Calculated properties

Crystal; Space group; System; Method; Quadrupole coupling eQVzz/h of ¹¹B [MHz]; Net spin on the atom (in its Voronoi cell) [electrons]
BN; F-43m; Ni on B's site, charge -1, spin 1, about Cs symmetry, nucleus: B with 4 N at 1.50 to 1.58 Å, 2.64 Å from the atom with the most spin, mean of 2 alike; r2SCAN on HSE06 geometries; -0.66; -0.002